Compound	Space group	Case	Method	Remark	Result
gas-phase dissociative electron attachment e⁻ + SiH2F(NsBu2) → SiHF(NsBu2) + H⁻	-	-	r2SCAN-D4//ωB97X-D3(BJ)	not checked against measurements	thermodynamic threshold energy at 0 K 3.13 eV
α-Al2O3	R-3c	Sb on Al's site, charge -1, spin 1/2, about C3 symmetry, nucleus: Al with 6 O at 1.85 to 2.00 Å, 4.63 Å from the atom with the most spin, mean of 3 alike	HSE06 hybrid DFT	the isotropic part lacks core polarization	smallest-magnitude principal value of the ²⁷Al hyperfine tensor 4.86 MHz; ²⁷Al principal hyperfine constant A$_{ii}$ (middle in magnitude) 5.02 MHz; ²⁷Al principal hyperfine constant A$_{ii}$ (largest in magnitude) 6.55 MHz
reduced-density amorphous InGaZnO$_{4}$ (ρ = 4.75 g cm⁻³)	-	O atom (of a hydroxyl; neighbours Zn at 1.95 Å (which has 3 O), In at 2.13 Å (4 O); H at 0.974 Å; 0.97 Å from the defect) at an O vacancy holding two H (charge +2; as one H on metal and a hydroxyl; the missing O was bonded to 2 In and 1 Ga; nearest metals Ga at 1.7 Å, In at 2.0 Å, In at 2.3 Å, In at 3.6 Å and Zn at 4.6 Å)	r2SCAN ΔSCF	a learned potential made the glass; without the cell's charged background, about 0.2 eV higher per unit of positive charge	O 1s binding energy relative to the average for oxygen in the defect-free film 1.71 eV
Ta	Im$\bar{3}$m	(5 5 -2) surface, stepped surface with (110) terraces, unreconstructed	RPBE on rescaled PBEsol geometries	not checked against measurements	work function Φ 4.1 eV